ordered Hf0.75Zr0.25C (space group Pm-3m), spin-orbit: if heavy / Ziman's formula (on r2SCAN's electron-phonon coupling, with PBEsol's spin-orbit correction) / phonon-limited TCR at 300 K 0.509 % per K